DFT results

Calculations on an O atom (bonded to 2 In and 2 Zn; 3.24 Å from the defect) at an O vacancy holding two H (charge 0; as two H on metals; the missing O was bonded to 2 In and 2 Zn; nearest metals Zn at 1.9 Å, In at 2.4 Å, Zn at 2.6 Å, In at 2.8 Å and Zn at 3.0 Å) in In-Zn-O in the amorphous phase (In:Zn at. ratio 1:2) with HSE06 on r2SCAN geometries (remark: such values missed their lab check; a learned potential made the glass) yield an oxygen-17 quadrupolar coupling C_Q of 1.99 MHz.
Calculations on an O atom (bonded to 4 In; 3.41 Å from the defect) at interstitial H (charge +1; as a hydroxyl; nearest metals Zn at 2.4 Å, In at 2.8 Å, In at 2.8 Å, In at 2.9 Å and In at 3.2 Å) in In-Zn-O in the amorphous phase (In:Zn at. ratio 2:1) with HSE06 on r2SCAN geometries (remark: such values missed their lab check; a learned potential made the glass) yield an oxygen-17 quadrupolar coupling C_Q of 1.73 MHz.